First-principles data

compound & symmetry & case & theory & remark & result \\
\hline
Zr$_{4}$ZnGa & No. 97 & neutral Ga$_\text{Zr}$ defect, supercell of 24 atoms & HSE & - & mean density of states in a window of roughly ±0.4 eV centred on E$_{F}$ 0.742 states/eV per atom \\
U$_{2}$RuC$_{2}$ & No. 139 & (001) facet, 12.3 Å thick film & LDA & doubtful & surface energy γ 2.43 J/m² \\
PtAg$_{3}$ & No. 166 & (11-20) facet, 4.2 Å thick film & r²SCAN+SOC & - & electron work function 4.41 eV \\
half-Heusler LiZnAs & - & (110) facet, 12.5 Å thick film & r²SCAN & - & CBM depth below vacuum 2.83 eV \\
Ta$_{3}$IrRh$_{2}$ & No. 123 & (101) facet, 8.3 Å thick film & GGA-PBEsol & - & mean density of states in a window of roughly ±0.2 eV centred on E$_{F}$ 0.964 states/eV per atom \\
Al$_{2}$AsSb & No. 166 & - & HISS & - & mean density of states in a window of roughly ±0.4 eV centred on E$_{F}$ 0.257 states/eV per atom \\
NbNi2 & I4/mmm & - & r²SCAN & - & heat of formation -0.23 eV per atom \\
ScVO3 & R-3 & - & CHGNet 0.3.0 (machine-learned potential) & - & lowest optical phonon frequency at Γ (imaginary shown as negative) 139.3 cm-1 \\
Zr$_{4}$IrGa & No. 124 & - & r²SCAN & - & lattice parameter along the a axis 6.620 angstrom; c lattice constant 5.591 angstrom \\
Y2PdAu3Ga4 & P-4m2 & neutral Au-on-Y antisite, 30-atom cell, from the pure elements & GGA-PBEsol & - & E$_{f}$ 3.36 eV \\
Ni$_{2}$Se$_{3}$ & No. 167 & neutral Se$_\text{i}$ defect, Ni-rich case, periodic cell with 30 atoms & GGA-PBEsol & - & E$_{f}$ 2.63 eV \\
HfZrCS & No. 160 & (11-20) facet, 6.7 Å thick film & r²SCAN+rVV10 & - & surface energy γ 2.68 J/m² \\